First-principles data

r²SCAN gives Ca4Ga3Si in Pmm2 a plasma frequency of 2.98 eV, a rms Fermi velocity of 4.06 ×10⁵ m/s, a resistivity times mean free path of 24.3 ×10⁻¹⁶ Ω m², a lowest plasma frequency of 1.87 eV, a highest plasma frequency of 3.78 eV and a resistivity times mean free path along best axis of 17.4 ×10⁻¹⁶ Ω m².

r²SCAN predicts that YMgRh2Si2 in P-3m1 has a plasma frequency of 4.92 eV, a rms Fermi velocity of 6.43 ×10⁵ m/s, a resistivity times mean free path of 13.5 ×10⁻¹⁶ Ω m², a lowest plasma frequency of 3.98 eV, a highest plasma frequency of 5.33 eV and a resistivity times mean free path along best axis of 11.9 ×10⁻¹⁶ Ω m².

r²SCAN gives Y2Ru3Al in P63/mmc a plasma frequency of 3.55 eV, a rms Fermi velocity of 3.80 ×10⁵ m/s, a resistivity times mean free path of 15.4 ×10⁻¹⁶ Ω m², a lowest plasma frequency of 3.12 eV, a highest plasma frequency of 3.75 eV and a resistivity times mean free path along best axis of 13.9 ×10⁻¹⁶ Ω m².

r²SCAN predicts that Y3Au in Cmcm has a plasma frequency of 2.21 eV, a rms Fermi velocity of 2.51 ×10⁵ m/s, a resistivity times mean free path of 29.0 ×10⁻¹⁶ Ω m², a lowest plasma frequency of 1.51 eV, a highest plasma frequency of 3.02 eV and a resistivity times mean free path along best axis of 17.0 ×10⁻¹⁶ Ω m².

r²SCAN gives Y2IrGa3 in Cm a plasma frequency of 3.84 eV, a rms Fermi velocity of 4.40 ×10⁵ m/s, a resistivity times mean free path of 16.0 ×10⁻¹⁶ Ω m², a lowest plasma frequency of 3.24 eV, a highest plasma frequency of 4.74 eV and a resistivity times mean free path along best axis of 11.4 ×10⁻¹⁶ Ω m².

r²SCAN gives FeCoPd4 in C2/m a plasma frequency of 5.65 eV, a rms Fermi velocity of 6.04 ×10⁵ m/s, a resistivity times mean free path of 11.2 ×10⁻¹⁶ Ω m², a lowest plasma frequency of 5.45 eV, a highest plasma frequency of 5.87 eV and a resistivity times mean free path along best axis of 10.6 ×10⁻¹⁶ Ω m².

r²SCAN gives Sc2Ti2Sn2N in I4/mmm a plasma frequency of 2.29 eV, a rms Fermi velocity of 2.33 ×10⁵ m/s, a resistivity times mean free path of 24.3 ×10⁻¹⁶ Ω m², a lowest plasma frequency of 2.27 eV, a highest plasma frequency of 2.32 eV and a resistivity times mean free path along best axis of 24.1 ×10⁻¹⁶ Ω m².

r2SCAN+U gives Ce5V2O12 in P1 a plasma frequency of 0.24 eV, a rms Fermi velocity of 0.20 ×10⁵ m/s, a resistivity times mean free path of 194 ×10⁻¹⁶ Ω m², a lowest plasma frequency of 0.07 eV, a highest plasma frequency of 0.40 eV and a resistivity times mean free path along best axis of 77.2 ×10⁻¹⁶ Ω m².

r²SCAN predicts that Mg5HfIr6 in Cmmm has a plasma frequency of 6.69 eV, a rms Fermi velocity of 8.48 ×10⁵ m/s, a resistivity times mean free path of 9.70 ×10⁻¹⁶ Ω m², a lowest plasma frequency of 6.44 eV, a highest plasma frequency of 6.98 eV and a resistivity times mean free path along best axis of 9.00 ×10⁻¹⁶ Ω m².

r²SCAN gives Ca2Au7Ga in P-4m2 a plasma frequency of 4.50 eV, a rms Fermi velocity of 7.63 ×10⁵ m/s, a resistivity times mean free path of 19.4 ×10⁻¹⁶ Ω m², a lowest plasma frequency of 4.41 eV, a highest plasma frequency of 4.68 eV and a resistivity times mean free path along best axis of 17.6 ×10⁻¹⁶ Ω m².

r2SCAN+rVV10 gives Cs3Ce3SnSe8 in R-3m a plasma frequency of 1.19 eV, a rms Fermi velocity of 1.22 ×10⁵ m/s, a resistivity times mean free path of 124 ×10⁻¹⁶ Ω m², a lowest plasma frequency of 0.21 eV, a highest plasma frequency of 1.44 eV and a resistivity times mean free path along best axis of 83.7 ×10⁻¹⁶ Ω m².

r²SCAN predicts that Y2Zn3 in Cmcm has a plasma frequency of 3.93 eV, a rms Fermi velocity of 4.36 ×10⁵ m/s, a resistivity times mean free path of 14.8 ×10⁻¹⁶ Ω m², a lowest plasma frequency of 2.66 eV, a highest plasma frequency of 4.91 eV and a resistivity times mean free path along best axis of 9.88 ×10⁻¹⁶ Ω m².

r²SCAN gives YFeGa5 in P4/mmm a plasma frequency of 3.13 eV, a rms Fermi velocity of 5.10 ×10⁵ m/s, a resistivity times mean free path of 27.3 ×10⁻¹⁶ Ω m², a lowest plasma frequency of 2.94 eV, a highest plasma frequency of 3.50 eV and a resistivity times mean free path along best axis of 22.6 ×10⁻¹⁶ Ω m².

r²SCAN gives Nb3PdCu in I4mm a plasma frequency of 4.33 eV, a rms Fermi velocity of 4.34 ×10⁵ m/s, a resistivity times mean free path of 12.8 ×10⁻¹⁶ Ω m², a lowest plasma frequency of 3.14 eV, a highest plasma frequency of 4.81 eV and a resistivity times mean free path along best axis of 10.1 ×10⁻¹⁶ Ω m².

r²SCAN gives LiSr2AlSi2 in Ibam a plasma frequency of 0.49 eV, a rms Fermi velocity of 2.45 ×10⁵ m/s, a resistivity times mean free path of 526 ×10⁻¹⁶ Ω m², a lowest plasma frequency of 0.26 eV, a highest plasma frequency of 0.58 eV and a resistivity times mean free path along best axis of 389 ×10⁻¹⁶ Ω m².

r²SCAN predicts that Y2MgTiN in P4/mmm has a plasma frequency of 2.21 eV, a rms Fermi velocity of 2.45 ×10⁵ m/s, a resistivity times mean free path of 26.5 ×10⁻¹⁶ Ω m², a lowest plasma frequency of 2.09 eV, a highest plasma frequency of 2.43 eV and a resistivity times mean free path along best axis of 22.4 ×10⁻¹⁶ Ω m².

r²SCAN predicts that Y2Ag3Al5 in Ibam has a plasma frequency of 4.01 eV, a rms Fermi velocity of 5.94 ×10⁵ m/s, a resistivity times mean free path of 19.5 ×10⁻¹⁶ Ω m², a lowest plasma frequency of 3.79 eV, a highest plasma frequency of 4.34 eV and a resistivity times mean free path along best axis of 17.6 ×10⁻¹⁶ Ω m².

r²SCAN predicts that Pd9Al2Bi in P4/mmm has a plasma frequency of 3.32 eV, a rms Fermi velocity of 3.18 ×10⁵ m/s, a resistivity times mean free path of 17.1 ×10⁻¹⁶ Ω m², a lowest plasma frequency of 3.20 eV, a highest plasma frequency of 3.38 eV and a resistivity times mean free path along best axis of 16.2 ×10⁻¹⁶ Ω m².

r²SCAN predicts that Mg2Pd9Ag in P4/mmm has a plasma frequency of 4.93 eV, a rms Fermi velocity of 3.92 ×10⁵ m/s, a resistivity times mean free path of 10.2 ×10⁻¹⁶ Ω m², a lowest plasma frequency of 4.78 eV, a highest plasma frequency of 5.00 eV and a resistivity times mean free path along best axis of 10.0 ×10⁻¹⁶ Ω m².

r²SCAN predicts that Sc4FeCo in P4/mmm has a plasma frequency of 3.43 eV, a rms Fermi velocity of 3.65 ×10⁵ m/s, a resistivity times mean free path of 17.0 ×10⁻¹⁶ Ω m², a lowest plasma frequency of 3.07 eV, a highest plasma frequency of 3.59 eV and a resistivity times mean free path along best axis of 14.1 ×10⁻¹⁶ Ω m².

r²SCAN predicts that Y2NiPt in Pmc21 has a plasma frequency of 3.60 eV, a rms Fermi velocity of 3.93 ×10⁵ m/s, a resistivity times mean free path of 15.9 ×10⁻¹⁶ Ω m², a lowest plasma frequency of 2.77 eV, a highest plasma frequency of 4.00 eV and a resistivity times mean free path along best axis of 13.4 ×10⁻¹⁶ Ω m².

r²SCAN gives Pd9PtSn2 in P4/mmm a plasma frequency of 3.16 eV, a rms Fermi velocity of 3.14 ×10⁵ m/s, a resistivity times mean free path of 18.2 ×10⁻¹⁶ Ω m², a lowest plasma frequency of 2.74 eV, a highest plasma frequency of 3.35 eV and a resistivity times mean free path along best axis of 17.0 ×10⁻¹⁶ Ω m².

r²SCAN gives HoPd2Ge2 in I4/mmm a plasma frequency of 5.57 eV, a rms Fermi velocity of 6.93 ×10⁵ m/s, a resistivity times mean free path of 11.4 ×10⁻¹⁶ Ω m², a lowest plasma frequency of 4.66 eV, a highest plasma frequency of 7.05 eV and a resistivity times mean free path along best axis of 7.64 ×10⁻¹⁶ Ω m².

r²SCAN gives SrLaRh2Ga4 in Amm2 a plasma frequency of 3.88 eV, a rms Fermi velocity of 5.09 ×10⁵ m/s, a resistivity times mean free path of 17.4 ×10⁻¹⁶ Ω m², a lowest plasma frequency of 3.44 eV, a highest plasma frequency of 4.28 eV and a resistivity times mean free path along best axis of 14.9 ×10⁻¹⁶ Ω m².